1. BaTiTe3 (space group P6_3/mmc), +2% biaxial strain in the (0001) plane: DFT (PBEsol) DOS within ~0.2 eV of E_F 0.443 states/eV per atom
2. NaMg4LaP4 (space group P2/m): DFT-LDA CBM effective mass 0.42 m_0
3. ordered AuGa0.5Al0.5S2 (space group I-4), at 3 GPa: DFT (PBE) relative volume variation -3.758 %
4. D022 VNi3: DFT (PBE) DOS within ~0.2 eV of E_F 0.654 states/eV per atom, ⟨v_F⟩ 2.753 10⁵ m/s
5. ordered Ta0.5Nb0.5P (space group P-6m2), +2.25% biaxial strain in the (0001) plane: PET-OMat-S (machine-learned potential) cell volume per atom 16.6 A^3/atom
6. Cs2MnFeS4 (space group Imm2): PET-OMat-S (machine-learned potential) (remark: not the ground state) cell volume per atom 29.6 A^3/atom
7. ordered CuGaS1.5Se0.5 (space group C2): MS2 (remark: doubtful: it includes the strain energy of another functional's geometry) E_f -0.52 eV atom⁻¹
8. SrPbAsBr (space group Pmm2), on the lattice of SrPbAsI: PBE+D3(BJ) calculated smallest direct gap 1.065 eV
9. zinc blende CdSe (space group F-43m): DFT (PBE) (remark: without LO-TO splitting) highest Γ-point phonon frequency 156 cm⁻¹ [experiment: zone-centre TO phonon 169 cm⁻¹ (zincblende, 300 K)]
10. FeSe, sheet: DFT-LDA (remark: doubtful) DOS within ~0.2 eV of E_F 0.658 states/eV per atom
11. cubic PbTiO3, started as Pmmm: DFT (PBE) D_calc 8.060 g/cm^3, nearest-neighbor distance averaged over all atoms 2.148 angstrom, a 3.967 angstrom, shortest Pb nearest-neighbor distance 2.805 angstrom [experiment: a = 3.964 Å (cubic perovskite, cubic phase); PbTiO3 (P4mm): density 7.96 g/cm³]
12. KScPb2O6 (space group Amm2), at 8 GPa: r2SCAN meta-GGA cell volume per atom 14.2 A^3/atom